crystal, system, theory, remark, result
"surface reaction Ta(CH3)Cl2_ads → TaCl2_ads + CH3_ads on Al3Ta(110), Al termination", -, RPBE//rev-vdW-DF2, -, activation barrier from the adsorbed reactant 0.47 eV
reaction CF3C(O)2CHC(CF3)O* → hfac* + O* on Cu(111), hfac: hexafluoroacetylacetonate, rev-vdW-DF2, this method missed its lab check, activation barrier from the adsorbed reactant 0.37 eV
CHCCHCC* → CCCHCC* + H* on Al/Co-terminated CoAl(110), -, optB88-vdW//rev-vdW-DF2, the same calculation in rev-vdW-DF2 missed its lab check, activation barrier from the adsorbed reactant 1.06 eV
dissociation of adsorbed HCHO into adsorbed CH2 and O on Rh(111), -, rev-vdW-DF2, this method missed its lab check, activation barrier from the adsorbed reactant 1.10 eV; energy of the transition state relative to the gas-phase reactant -0.03 eV
dissociation of adsorbed CH3CNHCH3 into adsorbed CH3CNHCH2 and H on Ru(10-15), -, rev-vdW-DF2, this method missed its lab check, activation barrier from the adsorbed reactant 0.61 eV
surface reaction CH(a) → C(a) + H(a) on the Mo(110) facet, -, RPBE//rev-vdW-DF2, -, activation barrier from the adsorbed reactant 1.24 eV
surface reaction Al(CH3CH(CH2)CH3)F(ads) → AlF(ads) + CH3CH(CH2)CH3(ads) on aluminum-terminated RuAl(100), -, RPBE//rev-vdW-DF2, -, activation barrier from the adsorbed reactant 0.90 eV
the reaction CHCC* → CH* + C2* on Si-terminated IrSi(011) (axes b < a < c), -, optB88-vdW//rev-vdW-DF2, the same calculation in rev-vdW-DF2 missed its lab check, activation barrier from the adsorbed reactant 1.47 eV
reaction MoH2Cp2* → MoH2(Cp)* + (Cp)* on Si-terminated tetragonal MoSi2(112), -, r2SCAN+rVV10//rev-vdW-DF2, the same calculation in rev-vdW-DF2 missed its lab check; DFT didn't follow the whole path, activation barrier from the adsorbed reactant 1.26 eV; energy of the transition state relative to the gas-phase reactant -0.20 eV
the reaction SiCl2SiCl3* → SiCl3* + SiCl2* on Si-terminated C54-TiSi2(111) precovered with 8.8 Si per nm², 1.36 nm² cell, r2SCAN+rVV10//rev-vdW-DF2, "the same calculation in rev-vdW-DF2 missed its lab check on clean surfaces' barriers; the barrier may be too high, as the path starts above the reactants' lowest state", "activation barrier from the adsorbed reactant 1.15 eV; reverse activation barrier from the separately adsorbed products 1.53 eV; energy of the transition state less that on the clean surface, both relative to the gas 0.67 eV"
dissociation of adsorbed CH2NH2 into adsorbed CHNH2 and H on W(110), -, optB88-vdW//rev-vdW-DF2, the same calculation in rev-vdW-DF2 missed its lab check, activation barrier from the adsorbed reactant 0.56 eV
BBB* → B2* + B* on Al/Rh-terminated RhAl(110), -, rev-vdW-DF2, "this method missed its lab check; the barrier may be too low, as DFT didn't follow the whole path", activation barrier from the adsorbed reactant 1.20 eV
dissociation of adsorbed CO2 into adsorbed CO and O on Ir(111), -, r2SCAN+rVV10//rev-vdW-DF2, the same calculation in rev-vdW-DF2 missed its lab check, activation barrier from the adsorbed reactant 0.42 eV; energy of the transition state relative to the gas-phase reactant 0.16 eV
reaction MeCpH* → (MeCp)* + H* on Al/Sc-terminated Al3Sc(111), MeCpH: 1-methylcyclopentadiene, r2SCAN+rVV10//rev-vdW-DF2, the same calculation in rev-vdW-DF2 missed its lab check, activation barrier from the adsorbed reactant 0.29 eV; energy of the transition state relative to the gas-phase reactant -1.05 eV
dissociation of adsorbed CH3C(O)NCH2 into adsorbed CH3C(O)NCH and H on Ni(111), -, RPBE//rev-vdW-DF2, -, activation barrier from the adsorbed reactant 0.80 eV; energy of the transition state relative to the gas-phase reactant -0.07 eV
SiH2N(C(CH3)(NCH(CH3)2))(CH(CH3)2)* → SiHN(C(CH3)(NCH(CH3)2))(CH(CH3)2)* + H* on Si-terminated CoSi2(111), -, r2SCAN+rVV10//rev-vdW-DF2, the same calculation in rev-vdW-DF2 missed its lab check, activation barrier from the adsorbed reactant 0.46 eV